DFT results

* barium iron tantalate (P4/mmm), neutral iron-on-barium antisite, 30 atoms/cell: DFT-PBEsol (remark: not the ground state) density of states within about 0.4 eV of the Fermi level 0.298 states/eV per atom, spin polarisation near the Fermi level -53.31 %, net spin moment of the cell 16.2 μB, largest spin moment on one atom 3.468 μB
* gadolinium nickelate (R-3c), strontium substituting for gadolinium, site fraction 1/8: DFT-r2SCAN (remark: doubtful) density of states within about 0.4 eV of the Fermi level 0.104 states/eV per atom, spin polarisation near the Fermi level 91.11 %, net spin moment of the cell 56 μB
* Ca3CoIn3Sn2 (P-62m), neutral indium-on-calcium antisite, 27 atoms/cell: DFT-r2SCAN density of states within about 0.4 eV of the Fermi level 0.319 states/eV per atom
* ordered V3Sn0.5Ge0.5 (Pm-3), neutral vacancy on the tin sublattice, 32 atoms/cell: DFT-HSE06 density of states within about 0.4 eV of the Fermi level 0.872 states/eV per atom
* SrZnGa (Imm2), neutral vacancy on the gallium sublattice, 24 atoms/cell: HISS density of states within about 0.4 eV of the Fermi level 0.378 states/eV per atom
* Ge10SiC (Cm), neutral Si interstitial, 36-atom cell: DFT-HSE06 density of states within about 0.4 eV of the Fermi level 0.023 states/eV per atom
* titanium monosulfide (P63/mmc), ruthenium substituting for titanium, site fraction 1/18: r²SCAN+SOC density of states within about 0.4 eV of the Fermi level 0.665 states/eV per atom
* CaCu4In (F-43m): rVV10 density of states within about 0.4 eV of the Fermi level 0.421 states/eV per atom
* ordered Zr0.5Ti0.5NbN2 (P3m1): DFT-HSE06 density of states within about 0.4 eV of the Fermi level 0.211 states/eV per atom
* La6Cu3Zn11InGa9 (P2): optPBE-vdW (remark: doubtful: the average over energy may be far from the value at the Fermi level itself, and can even change the other way) density of states within about 0.4 eV of the Fermi level 0.438 states/eV per atom
* HfCu2 (I4/mmm), niobium substituting for hafnium, site fraction 1/9: DFT-r2SCAN density of states within about 0.4 eV of the Fermi level 0.422 states/eV per atom
* Ca2CuZn4Ge3 (P-4m2), neutral vacancy on the germanium sublattice (4-fold site), 30 atoms/cell: DFT-PBEsol density of states within about 0.4 eV of the Fermi level 0.338 states/eV per atom
* D022 VPt3 (I4/mmm), Ir substituting for V, 1 in 8: vdW-DF-C09 density of states within about 0.4 eV of the Fermi level 0.925 states/eV per atom, spin polarisation near the Fermi level 16.69 %, net spin moment of the cell 3.454 μB, largest spin moment on one atom 0.902 μB
* La2Ir4GaSi3 (C222): DFT-r2SCAN density of states within about 0.4 eV of the Fermi level 0.521 states/eV per atom
* fct CoPt, calcium substituting for platinum, site fraction 1/16: DFT-r2SCAN density of states within about 0.4 eV of the Fermi level 0.825 states/eV per atom, spin polarisation near the Fermi level -64.98 %, net spin moment of the cell 36.91 μB, largest spin moment on one atom 2.091 μB
* Fe3Co2Ni3 (P4mm): WC density of states within about 0.4 eV of the Fermi level 1.065 states/eV per atom, spin polarisation near the Fermi level -51.24 %, largest spin moment on one atom 2.564 μB
* CrCoAl5 (P4/mmm): r²SCAN-L density of states within about 0.4 eV of the Fermi level 0.426 states/eV per atom, spin polarisation near the Fermi level 10.69 %, largest spin moment on one atom 2.835 μB
* Y2GaSi2 (P4/mbm), zinc substituting for gallium, site fraction 1/6: r²SCAN+rVV10 density of states within about 0.4 eV of the Fermi level 0.322 states/eV per atom
* La8AgGa2 (C2/m): DFT-r2SCAN density of states within about 0.4 eV of the Fermi level 1.050 states/eV per atom
* SrMg2Rh (Cmcm), calcium substituting for magnesium, site fraction 1/16: r²SCAN+SOC density of states within about 0.4 eV of the Fermi level 0.493 states/eV per atom
* Y6In2O (Fm-3m), neutral oxygen self-interstitial, 36 atoms/cell: DFT-r2SCAN density of states within about 0.4 eV of the Fermi level 0.807 states/eV per atom
* CsSnSb (C2/m), neutral Sn vacancy, 36-atom cell: r²SCAN+SOC density of states within about 0.4 eV of the Fermi level 0.264 states/eV per atom
* Ru3CoNi2Al6 (I4/mmm), neutral aluminum-on-ruthenium antisite (site 2 of 2), 24 atoms/cell: r²SCAN-L density of states within about 0.4 eV of the Fermi level 0.362 states/eV per atom
* In3SbTe6 (P21/m), selenium substituting for tellurium (site 1 of 6), site fraction 1/24: rVV10 density of states within about 0.4 eV of the Fermi level 0.250 states/eV per atom